Simulation summary

Q: What does GGA-PBEsol give for orthorhombic K2VI3F (Immm, orthorhombic) (remark: without LO-TO splitting)?
A: The highest Γ-point phonon frequency is 339 cm⁻¹.